Calculated properties

* TiSi2 (space group Fddd), randomly placed Ni atoms on Ti sites, 2.9 per 100 lattice sites, or 9% of the Ti sites: DFT-PBEsol typical spacing from one nickel atom to the closest other nickel atom 4.60 Å, typical separation of Ni from its nearest Ti neighbour 3.11 Å, typical separation of Ni from its nearest Si neighbour 2.43 Å, typical spacing from one titanium atom to the closest other titanium atom 3.15 Å, typical separation of Ti from its nearest Si neighbour 2.52 Å, typical spacing from one silicon atom to the closest other silicon atom 2.50 Å